Calculated properties

formula, space group, system, method, remark, surface energy [J/m^2]
Pb7PtTi16O40, Amm2, (001) surface, r²SCAN, -, 0.46
Zr-Re compound ZrRe2, R-3m, (10-17) surface, r²SCAN, -, 3.05
Hg3Zn7Si10As20, C2, (112) surface, r²SCAN, may be polar, 0.78
Ti4Os5Ge, P21/m, (12-2) surface, r²SCAN, -, 2.91
copper zinc hafnium sulfide Cu2ZnHfS4, I-42m, (001) surface, r²SCAN, may be polar, 1.28
Cd6ZnSb2Te4(016) slab, C2/c, -, r²SCAN+rVV10, -, 0.39
Ba3Sr3ScInIr2O12, R32, (10-11) surface, r²SCAN, perhaps lowered by a distortion, 1.39
cobalt zirconium bromide CoZr7Br6, R-3, (0001) surface, r²SCAN, -, 0.03
titanium cobalt boride TiCoB3, Cmcm, "(131) surface, spin polarization neglected", r²SCAN, -, 2.89
hafnium nickel silicide HfNi4Si2, P42/mnm, "(111) surface, spin polarization neglected", r²SCAN, -, 2.35
Y7TcSi8O28, P1, (001) surface, r²SCAN, -, 0.98
Y3W2SbO12, Pc, (110) surface, r²SCAN, -, 0.97